Task: estimate the r²SCAN+rVV10 result for Ba8Bi4H2O in I4/mmm.
Answer: net magnetic moment μ 0.0 μB/atom

Task: estimate the HSE06 hybrid DFT result for Li8Cu2O5 in I4/m.
Answer: computed energy band gap 3.2 eV

Q: What does HSE06 hybrid DFT give for Ag2HgSnS4 in I-4?
A: The computed minimum direct band gap is 1.09 eV.
Experimentally, Ag2HgSnS4 (wurtzite-stannite, Pmn21) has a band gap of 1.32 eV.

Q: What does r²SCAN+rVV10 give for Tl4HgSeS2 in Ibam?
A: The ρ is 8.80 g/cm3, the formation energy ΔE_cp relative to the most competing phases is 24 meV atom⁻¹ and the cohesive energy (E_coh) is 2.74 eV per atom.